Computed values

Q: What does r2SCAN+rVV10 give for polar orthorhombic (Pca21) Hf0.5Zr0.5O2 with Mg on 6.25% of the cation sites and Ta on 12.5% of the cation sites (stress-free, one quasi-random Hf13Zr13Ta4Mg2O64 cell)?
A: The V per cation is 33.06 Å3 and the mean polar displacement of the anions from their fluorite sites is 0.276 Å.

Task: estimate the r2SCAN on r2SCAN+rVV10 geometries result for a C atom (bonded to H, C and 2 Co) of intact adsorbed dicobalt hexacarbonyl tert-butylacetylene on hydroxyl-covered monoclinic ZrO2(-111) with a bridging OH density of 4.5 × 10¹⁴ cm⁻² (coverage = 0.75/nm2) (remark: at best metastable, as a reacted form is lower).
Answer: Bader charge on C in the ground state -0.26 e

Task: estimate the r2SCAN ΔSCF result for an O atom (neighbours Ga at 1.88 Å (which has 4 O), Ga at 1.93 Å (4 O), In at 2.13 Å (6 O); 1.45 Å from the defect) at an O vacancy (charge +2; the missing O was bonded to 1 In and 2 Ga; nearest metals Ga at 1.7 Å, In at 2.3 Å, Ga at 2.9 Å, Ga at 3.0 Å and In at 3.5 Å) in a-InGaZnO (In:Ga:Zn = 3:2:1) (remark: not checked against measurements; a learned potential made the glass; without the cell's charged background, about 0.2 eV higher per unit of positive charge).
Answer: EB(O 1s) − ⟨EB(O 1s, defect-free film)⟩ 0.71 eV

Task: estimate the r2SCAN meta-GGA result for Ag on Mo's site in Mo3Si (Pm-3n) (remark: not checked against measurements).
Answer: solution energy of Ag relative to bulk Ag and bulk Mo 3.19 eV

Q: What does r2SCAN+rVV10 give for the reaction O-H* + Ta(NMe2)5 → O-Ta(NMe2)4* + HNMe2 (first ligand exchange) on a-SiO2 surface with an areal OH density of 4.1 × 10¹⁴ cm⁻² (cell area 1.45 nm²) (remark: one patch of a glass that a learned potential made)?
A: The vacuum-referenced highest occupied level of the reacted slab once any volatile product has desorbed is -4.81 eV, the lowest unoccupied orbital energy of the slab on the vacuum scale after the step, once any gaseous product has left is -1.48 eV and the change in outward dipole moment per cell from the pre-reaction to the post-reaction surface (any gaseous product removed) is 0.37 e Å.

Task: estimate the PBEsol on r2SCAN geometries result for Sc migration by the vacancy mechanism in ZrN (Fm-3m) (on Zr's site, paired with a vacancy of Zr, rich limits set by the pure elements or spontaneous vacancies, ignoring other compounds) (remark: the same calculation in r2SCAN missed its lab check; diffusion in real samples may be far faster).
Answer: Zr-rich activation energy for diffusion via equilibrium vacancies 7.52 eV and N-rich activation energy for diffusion via equilibrium vacancies 4.55 eV

Task: estimate the ωB97M-V/C-PCM//B3LYP-D4 result for Si–O bond cleavage in Si(OSiH3)F2-OSiH3 (a cluster model of SiO2) by HF2⁻ in aqueous solution (no additional explicit waters, 1 M etchant, associative pathway) (remark: this method missed its lab check; with so few waters the separated reactants lie too high, so the etchant seems too reactive).
Answer: G_rel of the 3rd TS (Si-O bond-breaking step, T = 25 °C, zero at isolated reactants) -4.3 kJ/mol and Gibbs free energy of the product complex relative to the separated reactants at 25 °C -25.3 kJ/mol

Q: What does RPBE at r2SCAN's lattice give for the complex formed by interstitial H and the N self-interstitial in AlN (charge +1, C1 symmetry, local vibrational mode: the 2nd highest of 4, a bend or wag of H across its bond to N)?
A: The ω_harm is 1500 cm⁻¹.